First-principles data

compound & symmetry & functional & result \\
\hline
monoclinic KIrP$_2$O$_8$ & C2/m & r2SCAN & volume 13.8 A^3/atom \\
LiAl(SeO4)2 & C2/m & HSE06 & calculated minimum direct band gap 5.32 eV; calculated band gap with SOC 5.21 eV \\
cubic PuMnBa$_2$O$_6$ & Fm-3m & r2SCAN+U & distance to the convex hull 22 meV per atom; density 7.58 g cm⁻³; ΔE$_f$ with SOC -3.020 eV per atom \\
monoclinic KGdP$_2$O$_7$·2H$_2$O & P2$_1$/c & r2SCAN shifted to the HSE06 gap & direct absorption onset at α = 1 μm⁻¹ 6.87 eV; calculated offset of the absorption onset above the band gap 0.04 eV; direct absorption onset at α = 10 μm⁻¹ 8.55 eV; direct-transition absorption coefficient α(589 nm) 0.00 per μm; ideal solar cell efficiency for a 0.5 μm thick absorber with direct absorption only 0.0 % \\
monoclinic BiSe$_2$ & C2/m & r2SCAN+rVV10 & mean Bader effective charge Q$_B$ of Bi 1.13 e; mean Bader effective charge Q$_B$ of Se -0.56 e \\
monoclinic CrNi$_2$Se$_6$ & C2/m & r2SCAN+rVV10 & Ni-site V$_{zz}$ 0.85 ×10²¹ V/m²; η of the EFG at Ni 0.32; Ni quadrupolar coupling magnitude 3.34 MHz; highest nuclear quadrupole resonance frequency of nickel 1.70 MHz; Cr-site V$_{zz}$ 0.76 ×10²¹ V/m²; η of the EFG at Cr 0.59 \\
monoclinic Bi$_2$Sr$_2$O$_2$Te$_3$ & C2/m & r2SCAN+rVV10 & compression modulus 38 GPa \\
KLiSnF4 & P21/m & r2SCAN shifted to the HSE06 gap & long-wavelength index of refraction 1.60; ε$_∞$ 2.55; index of refraction n for 589 nm light 1.64; static electronic birefringence 0.103; optical anisotropy Δn (589 nm) 0.149; Abbe number 18 \\
tetragonal Rh$_4$TiLa$_2$Sb$_3$ & P-4m2 & r2SCAN & DOS(E$_F$) 0.64 per eV per atom \\
orthorhombic Zr$_3$Se & Pnma & r2SCAN & imaginary part of the interband dielectric function at 0.5 eV 52; imaginary part of the interband dielectric function at 0.75 eV 45; imaginary part of the interband dielectric function at 1 eV 38; imaginary part of the interband dielectric function at 1.25 eV 32; imaginary part of the interband dielectric function at 1.5 eV 29; imaginary part of the interband dielectric function at 2 eV 25 \\
HfNbMnFe & F-43m & r2SCAN & shortest Hf–Mn bond length 2.68 angstrom; shortest Nb–Fe bond length 2.68 angstrom; shortest Nb–Mn bond length 2.68 angstrom \\
monoclinic ScNaRbCl$_5$ & C2/c & r2SCAN+rVV10 & shortest Sc–Cl bond length 2.46 angstrom; shortest Na–Cl bond length 2.62 angstrom; shortest Rb–Cl bond length 3.24 angstrom \\
BaGa2Al & Pnma & r2SCAN & Ba 5d partial density of states at the Fermi level per eV per Ba atom 0.48; Ga 4s partial density of states at the Fermi level per eV per Ga atom 0.030; Ga 4p partial density of states at the Fermi level per eV per Ga atom 0.34; Al 3p partial density of states at the Fermi level per eV per Al atom 0.16 \\
monoclinic UBa$_3$Rb$_2$S$_6$ & C2/m & r2SCAN+rVV10 & VB1–VB2 splitting in the spin channel of the VBM 0.05 eV \\
tetragonal Co$_5$Mn$_2$V & I4/mmm & r2SCAN & NN Co–Co separation 2.45 angstrom; shortest V–Co bond length 2.45 angstrom; shortest Mn–Co bond length 2.52 angstrom \\
Na2MgSnBr6 & R3 & r2SCAN+rVV10 & volume 29.1 A^3/atom \\